First-principles data

| Formula | System | Theory | Remark | Average adsorption energy per adsorbate at a coverage of 11.9 nm⁻² (negative if bound) [eV] | Average adsorption energy per adsorbate at a coverage of 13.0 nm⁻² (negative if bound) [eV] |
|---|---|---|---|---|---|
| an adlayer of CH3 on Ru(10-11) | 0.93 nm² cell | rev-vdW-DF2 | at best metastable in rev-vdW-DF2; a forced packing, past saturation | -1.64 | -1.46 |